Simulation summary

α-cristobalite SiO<sub>2</sub> (101) with silanol number α<sub>OH</sub> = 4.9 nm⁻² (single silanols), Fe atom (in C4FeO4; bonded to 4 C, and to O of the surface) of the adsorbed product of the step Fe(CO)5 → Fe(CO)4* + CO, θ = 0.61 nm⁻² by HSE06 ΔSCF on r²SCAN+rVV10 geometries (remark: its lab check passed, but had no case like this; its calibration, in a metal, may not carry over; the product may have lower forms; less sure, as electrons probably drifted into a level that the hole pulls down; less sure for a transition metal in a compound) → Fe 2p3/2 binding energy (referenced to the vacuum level of the adsorbate-free surface, calibrated to one measured line) 714.70 eV